[HSEsol] Te2Se in R3m: calculated Eg (direct) = 0.942 eV, directionally averaged hole effective mass (harmonic mean) = 0.319 m_e
[PET-OMAD-S (machine-learned potential)] Sc6SiS5 in C2/m, (010) surface, 11.0 Å film: specific surface energy = 1.17 J m-2
[TASK] A-type Gd2O3: largest atomic spin magnetic moment = 6.744 Bohr magnetons
[PET-OMat-S (machine-learned potential)] BaIrP in P213, neutral Ba vacancy, 48-atom cell, from the pure elements: defect formation enthalpy ΔHf = 2.52 eV
[r2SCAN+rVV10] Sr2HfSnO6 (strontium hafnium tin oxide) in P21/c, point defect Sn_Sr (q = 0), supercell of 40 atoms: calculated widest DOS gap near the Fermi level EF = 4.057 eV, calculated energy of the lowest unoccupied state relative to the highest occupied state = 4.057 eV
[rev-vdW-DF2] BaMg2AgZn in I4mm, (100) surface, 4.6 Å film (remark: doubtful): mean density of states in a window of roughly ±0.2 eV centred on EF = 0.582 states/eV per atom
[HSE06] Ba2NiF6 (barium nickel fluoride), slab model of the (0001) surface, ~9 Å thick, indexed on the ordered crystal's axes: ionization potential (IP) = 6.39 eV
[PET-OMat-S (machine-learned potential)] Cu2ZnGeSe3Te in Amm2: ΔHf = -0.30 eV atom⁻¹